[r²SCAN] tetragonal niobium nitride Nb₄N₃ in I4/mmm, no. 139, Co_Nb center, most stable of the symmetry-inequivalent sites: partial charge on cobalt from Bader analysis = 0.54 e, magnetic moment on the Co atom = 1.96 μB, trace of the relaxation volume tensor = -2.5 Å^3, shortest cobalt-nitrogen distance = 2.21 Å, shortest cobalt-niobium distance = 2.84 Å
[ωB97M-V//r2SCAN+rVV10] clean (110)-oriented GaAs surface, reaction PH3(g) → PH2* + H* (dissociative adsorption; PH2 goes to the Ga atom and H to the As atom) at two top atoms that surface each other across a trough (bare Ga and bare As), 1.35 nm² surface cell (remark: r2SCAN+rVV10 missed its lab check on barriers): activation energy from the adsorbed state = 0.92 eV, energy of the transition state above the separated reactants = 0.14 eV, reverse barrier = 0.37 eV
[r²SCAN] amorphous In-Ga-Zn-O (In:Ga:Zn = 5:1:6), In atom (bonded to 5 O and 1 H; to 6 O without the defect; 1.89 Å from the defect) at an O vacancy holding two H (charge +2; as one H on metal and a hydroxyl; the missing O was bonded to 1 In and 3 Zn; nearest metals Zn at 1.8 Å, In at 2.0 Å, Zn at 2.4 Å, Zn at 2.4 Å and In at 3.6 Å) (remark: not checked against measurements; a learned potential made the glass; includes a lasting rearrangement of the glass; without the cell's charged background, about 0.2 eV higher per unit of positive charge; with the core hole its sign may differ): In 1s XPS binding energy shift (initial-state approximation) referenced to the mean of all In sites in the defect-free film = -0.02 eV, In 1s BE shift (initial state only, same atom, defective minus pristine) = 0.39 eV
[HSE06 on r2SCAN geometries] amorphous In-Ga-Zn-O (In:Ga:Zn = 1:3:2), O atom (bonded to 3 Ga at 1.83 to 2.11 Å), quenched structure 3, no defects (remark: such values missed their lab check; a learned potential made the glass): electric quadrupole coupling constant C_Q of the O-17 nucleus = 3.88 MHz
[PBEsol] Lu4Rh7Ge6 in Im-3m, r2SCAN structure: areal ballistic conductance for transport normal to the (001) plane = 0.338 ×10¹⁵ S/m², areal ballistic conductance for transport normal to the (110) plane = 0.359 ×10¹⁵ S/m², areal ballistic conductance for transport normal to the (111) plane = 0.361 ×10¹⁵ S/m²
[transition-state theory on HSE06-D3(BJ)//r2SCAN+rVV10] hydroxylated monoclinic ZrO2(-111), with 4.5 bridging OH per nm², reaction MoO2Cl2 → MoO2Cl* + Cl*, 1.33 nm² cell, gas at 10 Pa (remark: r2SCAN+rVV10 missed its lab check on sticking probabilities; includes a rearrangement of the surface; other bonds change too; with estimated vibrations): log10 of the surface reaction rate constant relative to the adsorbed state, k in s⁻¹, T = 250 °C = 7.8
[r2SCAN on r2SCAN+rVV10 geometries] clean W(110), reacted SiHCl3 (split into Cl2HSi (on W) and Cl (on W)), surface coverage 0.88 nm⁻² (remark: other products may be lower): work function after adsorption = 5.00 eV
[HSE06 on r2SCAN geometries] low-density a-InGaZnO₄ model with ρ = 5.24 g·cm⁻³, In atom (bonded to 5 O; 3.30 Å from the defect) at interstitial H (charge -1; as H on metal; nearest metals In at 1.8 Å, In at 2.8 Å, Ga at 3.0 Å, Zn at 3.2 Å and In at 3.3 Å) (remark: such values missed their lab check, which had only other elements; a learned potential made the glass; usually not the lowest form at this charge; includes a lasting rearrangement of the glass): nuclear quadrupole interaction constant C_Q(¹¹⁵In) = -153 MHz
[LC-ωPBE-D3(BJ)/SMD//B3LYP-D4] OH⁻-induced splitting of the Si–N bond of the water-solvated silicon nitride cluster Si(NH₂)₃-NH₂, 3 extra explicit H2O, [etchant] = 1 M, associative pathway (remark: this method missed its lab check; in ωB97M-V/SMD it lies below a neighboring minimum, so is no barrier from that side): Gibbs energy of the third activated complex (breaking of the Si-N bond and transfer of H) minus that of the separated reactants at 25 °C = 35.0 kJ mol⁻¹
[r2SCAN (VASP)] hexagonal silicon carbide (SiC) in P6₃mc, no. 186, Tl on Si's site at the triple Shockley stacking fault (5,3) on (0001), 4H crystal, Zhdanov numbers ordered toward the Si face, Q = -1, vs. the same defect on a hexagonal bulk site on the energetically favored side of the polar fault (remark: not checked against measurements; uncertain by about 0.01 eV from the potential step across the fault): relative defect energy ΔE at a cubic (k) site 0.9 Å from the fault mid-plane towards the anion-polar face = 0.136 eV, site energy at 1.6 Å from the fault center toward the cation face (hexagonal stacking) = 0.053 eV, relative defect energy ΔE at a cubic (k) site 3.5 Å from the fault mid-plane towards the anion-polar face = 0.203 eV, E_seg (cubic stacking, 4.1 Å from the fault midplane toward the cation face) = 0.148 eV, relative defect energy ΔE at a cubic (k) site 13.5 Å from the fault mid-plane towards the anion-polar face = 0.338 eV
[B2GP-PLYP-D3(BJ)//ωB97X-D3(BJ)] the gas-phase dissociative electron attachment e⁻ + ScFCl2 → ScFCl⁻ + Cl (remark: not checked against measurements): thermochemical onset at 0 K = 3.99 eV
[r2SCAN on r2SCAN+rVV10 geometries] amorphous SiO₂ with 4.1 OH groups/nm², O atom (in CH2O; bonded to C, and to Si of the surface) of reacted HCHO (inserted into a surface Si-O bond), surface coverage 0.69 nm⁻² (remark: one small patch, and a learned potential made the glass; the surface is metastable, as it has a lower form; other products may be lower): net Bader charge of the oxygen atom in the ground state = -1.40 e, O Bader charge (core-hole state, incl. hole charge) = -0.79 e, adsorbate's uptake of Bader electrons in response to core ionisation (overstates the charge transfer) = 0.28
[r2SCAN+rVV10] W(NtBu)2(NMe2)2 adsorbed on Si(111), with one H on each top Si atom, not dissociated, surface concentration 0.65E14 cm-2: net atoms-in-molecules (Bader) charge on the adsorbate = -0.01 e, change in vacuum level on adsorption = -0.12 eV
[HSE06] free-standing SnO monolayer with S at the O site (remark: such values missed their lab check): ε(0/−) − Ev = 3.20 eV, Ec − ε(0/−) = 0.79 eV, ε(0/-1) − E_vac = -2.90 eV
[TASK] Si₄O₅N₂ on (001)-oriented Si, Si dangling bond (backed by three Si, a centre of the Pb family) with added S near the interface, Si side of interface 1, d = 0.9 Å (remark: one site in one model; shallow levels aren't counted; a lower structure may be missing; the passivant also bonds to other atoms; a nearby site is lower; a lower state of another sort isn't counted; includes a wider rearrangement of the stack): preferred charge state for a Fermi level at the Si valence-band edge = 1 e, stable charge state at the Si CBM = -1 e
[B2GP-PLYP-D3(BJ)//ωB97X-D3(BJ)] the gas-phase dissociative ionization e⁻ + WO2(OiPr)2 → WO2(OiPr) + OiPr⁺ (rearranged) + 2 e⁻ (remark: not checked against measurements): thermochemical onset at 0 K = 10.54 eV